Simulation summary

B3LYP predicts that rocksalt RbF [Fm3̄m] has an ε∞ of 1.96. Measurements on it find an electronic permittivity of 1.9 (table mostly at 300 K).